First-principles data

| Formula | Symmetry | System | Theory | Remark | Result | observed |
|---|---|---|---|---|---|---|
| Fe6CoPt | Pmmm | - | r2SCAN meta-GGA | - | density of states within about 0.4 eV of the Fermi level 0.494 states/eV per atom; spin polarisation near the Fermi level -46.80 %; largest spin moment on one atom 3.083 μB | - |
| LaNiSb | P6₃/mmc | point defect Bi_{Sb}, 1/8 substitution | DFT-LDA | doubtful: it includes the strain energy of another functional's geometry | substitution energy 0.7 eV | - |
| In₆PSb₅ | C2 | - | HSE06 hybrid DFT | doubtful: it includes the strain energy of another functional's geometry | formation energy -0.2 eV/atom | - |
| NiSiP₂ | P3m1 | point defect Sb_{Si}, 1/9 substitution | r2SCAN meta-GGA | - | density of states within about 0.4 eV of the Fermi level 0.356 states/eV per atom | - |
| MnFeS3 | P21/m | (010) surface, 6.5 Å film | MACE-MPA-0 (machine-learned potential) | - | surface energy 0.5 J/m2 | - |
| NaSe (disodium diselenide) | P6₃/mmc | (112̄0) surface plane, slab thickness = 7.0 Å | HSE06 hybrid DFT | - | calculated band gap 1.6 eV | - |
| HgZn3S3Te | P3m1 | (11-20) surface, 4.0 Å film | HSE06 hybrid DFT | - | ionization potential 6.5 eV | - |
| GeSi₄ (001) | I4₁/amd | film thickness: 13.7 Å, termination: H | MS1 | - | electron affinity 3.7 eV | - |
| LaThPt₄Si₄ | C2/m | point defect Ga_{Si} (site 2 of 2), 1/12 substitution | HSE06 hybrid DFT | - | density of states within about 0.4 eV of the Fermi level 0.369 states/eV per atom | - |
| Pt₂S₃ (platinum sesquisulfide) | R3̄m | neutral point defect V_{S} (site 2 of 3), 30-atom cell, S-rich growth conditions | PET-MAD-S 1.6 (machine-learned potential) | doubtful: it includes the strain energy of another functional's geometry | formation energy 1.9 eV | - |
| Hf₆PtTe₂ | P6̄2m | - | PET-OMat-S (machine-learned potential) | - | volume 21 Å³/atom | - |
| BaCaPb (100) | Pnma | slab thickness = 8.8 Å | DFT (PBEsol) | doubtful: the cell's symmetry or starting geometry may have kept it from a lower structure | surface energy 0.8 J/m2 | - |
| SrAcO₂I | I4mm | - | DFT (PBEsol) | - | bulk modulus 35 GPa | - |
| Fe3Ir | Fm-3m | Al substituting for Fe (next to 8 Fe), 1 in 24 | r2SCAN+rVV10 | - | density of states within about 0.4 eV of the Fermi level 0.419 states/eV per atom; spin polarisation near the Fermi level -28.76 %; net spin moment of the cell 73.46 μB; largest spin moment on one atom 3.100 μB | - |
| MgYAl (101̄0) | P6₃/mmc | slab thickness = 8.7 Å | DFT (PBEsol) | - | density of states within about 0.2 eV of the Fermi level 1.019 states/eV per atom | - |
| La₅PtZn₄ (110) | P4/mmm | slab thickness = 7.8 Å | HSE06 hybrid DFT | - | calculated band gap 0.0 eV | - |
| Mg₂ScCu | P4mm | neutral point defect Cu_{Sc}, 32-atom supercell, referenced to the pure elements | SevenNet-0 (machine-learned potential) | - | formation energy 0.8 eV | - |
| Nb₂Cu | - | thin (001)-oriented layer, around 9 angstroms thick, outermost niobium swapped out for vanadium | v2-sregTM | - | density of states within about 0.2 eV of the Fermi level 0.985 states/eV per atom; spin polarisation near the Fermi level 9.06 %; largest spin moment on one atom 1.665 μB | - |
| MgMnBi₂S₄Br₂ (110) | C2/m | slab thickness = 11.1 Å | DFT (PBEsol) | not the ground state | largest spin moment on one atom 4.240 μB | - |
| AgInS₂ (silver indium disulfide) | R3m | - | DFT-LDA | - | calculated widest gap near the Fermi level 0.385 eV; calculated gap between filled and empty levels 0.385 eV | AgInS2 (phase not stated): band gap = 1.9 eV |
| ZnIn₂SeS₃ | Cm | - | HSE06 hybrid DFT | - | electron effective mass 0.19 m_e | - |
| GeSi₅ | R3 | neutral point defect V_{Ge} (site 2 of 2), 48-atom cell, Si-rich growth conditions | r2SCAN meta-GGA | doubtful: it includes the strain energy of another functional's geometry | formation energy 4.1 eV | - |
| Ni₅Al | P6̄2m | - | MACE-MPA-0 (machine-learned potential) | without LO-TO splitting | highest zone-center phonon 314 cm-1 | - |
| MgHg2ZnS4 | R3m | - | SevenNet-l3i5 (machine-learned potential) | - | formation energy -0.6 eV/atom | - |